trigonal BaSn2 (P-3m1, no. 164) by rev-vdW-DF2 → lowest optical phonon frequency at Γ (imaginary shown as negative) 89.46 cm^-1
tetragonal MgP (I4/mmm, no. 139) by PBEsol → lowest optical phonon frequency at Γ (imaginary shown as negative) 91.50 cm^-1
rhombohedral KNbO3, +0.8% biaxial strain in the (11-20) plane by r²SCAN → lowest optical phonon frequency at Γ (imaginary shown as negative) 178.9 cm^-1, direction-averaged lattice contribution to the thermal conductivity at 300 K 9.000 W m⁻¹ K⁻¹, κL (⊥ c, 300 K) 9.416 W m⁻¹ K⁻¹, lattice thermal conductivity in the c direction at 300 K 8.169 W m⁻¹ K⁻¹, average lattice thermal conductivity of the isotopically pure crystal at 300 K 9.056 W m⁻¹ K⁻¹ [experiment: unstrained KNbO3 (orthorhombic, Amm2): thermal conductivity 4 W/(m K)]
trigonal SnGeCO6 (P312, no. 149) by r²SCAN → lowest optical phonon frequency at Γ (imaginary shown as negative) -506.1 cm^-1
cubic Sc6SiGeC2 (Fm-3m, no. 225) by SevenNet-0 (machine-learned potential) → lowest optical phonon frequency at Γ (imaginary shown as negative) -95.17 cm^-1
orthorhombic MoCo (Pmma, no. 51) by PBEsol → lowest optical phonon frequency at Γ (imaginary shown as negative) 97.34 cm^-1
Sn2Ge2SSe3 (R3m), -0.75% uniaxial strain along [11-20] by r²SCAN → lowest optical phonon frequency at Γ (imaginary shown as negative) 37.68 cm^-1
monoclinic Ga2Al2As3Sb (C2, no. 5) by HSE06 → lowest optical phonon frequency at Γ (imaginary shown as negative) 81.55 cm^-1